DFT (LDA) predicts that wurtzite-derived magnesium germanium nitride (+3% (100) biaxial strain, out-of-plane dimension fixed) has a mean nearest-neighbor separation of 1.929 Å, a distance from nitrogen to the closest atom in its first coordination shell of 1.871 Å and a longest N–neighbour distance in the first coordination sphere of 2.147 Å.

DFT-PBE predicts that Ag$_{2}$Cu$_{3}$NiSn$_{2}$ (space group Amm2, no. 38) (biaxial ε$_{∥}$ = +1%, (001) plane) has an electronic DOS in a window of about ±0.2 eV centered on the Fermi energy of 0.407 states/eV per atom.

rev-vdW-DF2 gives HfSe$_{4}$Ti (space group R$\bar{3}$m, no. 166) (P = 6 GPa) an electronic DOS in a window of about ±0.2 eV centered on the Fermi energy of 0.530 states/eV per atom.

DFT-PBE gives NbS$_{8}$Sn$_{3}$ (space group P$\bar{6}$m2, no. 187) (remark: doubtful) an electronic DOS in a window of about ±0.4 eV centered on the Fermi energy of 0.308 states/eV per atom.